Q: What does PBEsol ΔSCF on r²SCAN+rVV10 geometries give for a surface Hf atom (bonded to 6 O, and to O of the adsorbate; 1.1 Å below the adsorbate-free surface's top heavy atom) beside intact adsorbed acetylacetone (enol) on bare monoclinic HfO2(001) (coverage 0.95 per nm²) (remark: its lab check passed, but had no case like this; the surface is metastable, as it has a lower form; at best metastable, as a reacted form is lower; a bond of the surface opens; less sure for a transition metal in a compound)?
A: The Hf 4f7/2 relative binding energy (substrate line set to zero) is 0.14 eV.